{"compound": "gas-phase dissociation n-C3F7 → C2F4 + CF3", "system": "parent molecule: heptafluoropropyl radical", "method": "ωB97M-V//ωB97X-D3(BJ)", "remark": "not checked against measurements", "bond dissociation energy at 0 K [eV]": 1.80}
{"compound": "neutral Mo atom interacting with a neutral Cs atom in vacuum", "system": "lowest electronic state found, relative to the separate atoms", "method": "scalar-relativistic Hartree-Fock", "remark": "not checked against measurements", "V(r = 0.35 Å) [eV]": 8748.6, "V(r = 0.4 Å) [eV]": 6032.6, "V(r = 0.45 Å) [eV]": 4354.6, "V(r = 0.5 Å) [eV]": 3243.3, "V(r = 0.6 Å) [eV]": 1866.1, "V(r = 0.7 Å) [eV]": 1088.6}
{"compound": "OH/H-terminated Ge(100)-(2×1) (one of each per dimer, all OH on the same side of the dimer row)", "system": "band of the antisymmetric Hf-N stretch of N bonded to two C and Hf (mixed with the rock of CH3 bonded to N; skeletal bend at N bonded to two C and Hf; one mode per cell) at the reacting site after the step O-H* + Hf(NEtMe)4 → O-Hf(NEtMe)3* + HNEtMe, 1.3 nm² cell", "method": "r2SCAN+rVV10", "remark": "the product may have lower forms", "harmonic vibrational frequency [1/cm]": 516, "harmonic band position after H → D exchange [1/cm]": 459}
{"compound": "La2Si2O7 (amorphous)", "system": "reaction La-O + HF → La-F + H-O of one molecule with one La-O bond, at one 2.51 Å bond picked as typical, with the attacked La bonded to 7 O, and the leaving O to 1 Si and 2 La at angles of 97° and 136° to the bond", "method": "r2SCAN on r2SCAN+rVV10 geometries", "remark": "the same calculation in r2SCAN+rVV10 missed its lab check on reaction energies; a learned potential made the glass; other bonds change too; the search is unsure in glasses with a metal; the molecule falls apart with no barrier", "overall reaction energy from the free gas molecule and guest-free glass to the product (negative if downhill) [eV]": -0.69}
{"compound": "CH3CH(CH3)OH(ads) → CH3CH(CH3)O(ads) + H(ads) on Ir(111) at a F precoverage of 11.6 nm⁻²", "system": "1.03 nm² cell", "method": "harmonic transition-state theory on r2SCAN+rVV10//rev-vdW-DF2", "remark": "the same calculation in rev-vdW-DF2 missed its lab check on clean surfaces' barriers; any barrier to entering the layer is left out; may be too fast, as any rise to the separated fragments isn't counted", "log10 of the reactive sticking probability at 300 °C, assuming no blocking by the layer": 0.0}
{"compound": "P42/nmc-phase ZrO2 with 6.25% La and 3.12% Ge cation substitution, compensated by vacancies on 1.56% of the O sites", "system": "stress-free, one quasi-random Zr29La2GeO63 cell", "method": "LDA", "remark": "the same calculation in r2SCAN+rVV10 missed its lab check", "one third of the trace of the static dielectric tensor at fixed strain": 35.0, "smallest principal static relative permittivity, strain-clamped": 24.8, "intermediate principal value of the clamped static dielectric tensor": 38.7, "ε_max^S (static, largest principal value)": 41.4}
{"compound": "wurtzite-phase ZnO with an uncompensated oxygen vacancy concentration of 6.25% of O sites", "system": "stress-free, Zn48O45 cell, uniform polarization reversal through the layered hexagonal structure", "method": "r2SCAN+rVV10", "volume per cation site at the transition state [Å3]": 21.98, "axial ratio c/a at the transition state": 1.331, "calculated band gap E_g (at the transition state) [eV]": 1.91}
{"compound": "the transition state of the gas-phase silylation Co(CH2CHCH2)(CO)3 + SiH2Cl2 → Co(SiHCl2)(CO)3 + CH3CHCH2", "system": "singlet path", "method": "ωB97X-D3(BJ)", "interatomic distance R(H-C) of the incipient bond [angstrom]": 1.60, "BO_Mayer(H–C) of the forming bond": 0.27}
{"compound": "amorphous ternary oxide containing indium and gallium in a mole ratio of 1 to 2", "system": "metal with the most spin at an O vacancy holding one H (charge 0; with one electron trapped on metals)", "method": "r2SCAN", "remark": "not checked against measurements; a learned potential made the glass; this method's Ga and In couplings were 30 to 70% too small in two measured radicals; the isotropic part lacks core polarization; such forms are almost never the stable ones", "isotropic ¹¹⁵In hyperfine coupling (mean over 4 sites where that is In) [MHz]": 6439, "minimum isotropic ¹¹⁵In hyperfine coupling constant among 4 sites where that atom is In [MHz]": 2530, "¹¹⁵In isotropic hyperfine parameter a_iso (upper end of the range over 4 sites where that metal is In) [MHz]": 8751, "scatter (1σ) of the isotropic ¹¹⁵In hyperfine coupling (over 4 sites where that is In) [MHz]": 2718}
{"compound": "nonpolar o-phase (Pbcn) ZrO2 (111) film with 3 layers of metal ions and vacuum on both sides", "system": "indexed on a 5.0 × 5.6 × 5.2 Å cell, bare", "method": "PBEsol on r2SCAN+rVV10 geometries", "remark": "not checked against measurements", "total energy of the corresponding bulk phase relative to the bulk m-phase (P21/c) [meV per cation]": 159.5}
{"compound": "the gas-phase reaction Mo(MeCp)(CO)(NO) + cyclo[NHSiH2NHSiH2] → MoH(cyclo[NSiH2NHSiH2])(MeCp)(CO)(NO)", "system": "second reactant: a molecular model of a silazane ring of two Si; surface modeled: silicon nitride", "method": "PBE0-D3(BJ)//ωB97X-D3(BJ)", "remark": "not checked against measurements; a structure keeps a stray imaginary mode", "ΔH_r(T = 298 K) [kJ/mol]": -85.6}
{"compound": "gaseous Rh(O)H2⁺", "system": "triplet, rearranged, cation of: dihydridooxorhodium", "method": "B2GP-PLYP-D3(BJ)//ωB97X-D3(BJ)", "E_elec(S = 2) − E_elec(S = 1) [eV]": 0.81}